First-principles data

Al3N5ScY (Cm, no. 8) by SevenNet-0 (machine-learned potential) (remark: doubtful: the cell and its end members may not have kept one structure) => mixing energy relative to YSc4N5 and YAl4N5 in the I4/m structure 10.00 meV atom⁻¹